Calculated properties

m-HfO₂, nitrogen at the oxygen position neighboring niobium at the hafnium position, charge 0, on the O site with 4 Hf at 2.14 to 2.25 Å, atom: Nb with 1 N at 1.94 Å and 6 O at 1.98 to 2.24 Å, part of the defect; HSE06 ΔSCF on r²SCAN geometries (remark: such values missed their lab check, which had only other elements); core-level Nb 3d binding-energy shift (relative to Nb on Hf's site at charge +1) -1.06 eV
H transfer from adsorbed cyclo[CH₂CH₂CH₂CHCH₂CH₂CHCH] to the Pt(111) surface to form adsorbed cod, cod: 1,5-cyclooctadiene; r²SCAN+rVV10//rev-vdW-DF2 (remark: not checked against measurements); reaction energy (each species adsorbed separately) -0.11 eV
low-cristobalite SiO₂ (101) facet terminated by single silanols at 4.9/nm², C atom (in C5HCuF6O2; bonded to 3 F and C; one of 2 alike) of the adsorbed product of the step O-H* + Cu(hfac)2 → O-Cu(hfac)* + Hhfac, surface coverage 0.61 nm⁻²; HSE06 ΔSCF on r²SCAN+rVV10 geometries (remark: its lab check passed, but had no case like this; the product may have lower forms); core-level C 1s binding energy (from the vacuum level of the adsorbate-free surface, calibrated to one measured line) 298.87 eV
gaseous ScH(NMe2)2⁺, doublet, cation of: bis(dimethylamido)hydridoscandium; ωB97X-D3(BJ); Hirshfeld charge on the Sc atom 0.79 e; Hirshfeld charge on the lone H on the central Sc -0.22 e; least positive Hirshfeld charge on one dimethylamido ligand 0.00 e; most positive Hirshfeld charge on one dimethylamido ligand 0.43 e; Hirshfeld spin population on the Sc atom 0.04; Hirshfeld spin population on the lone H on the central Sc 0.00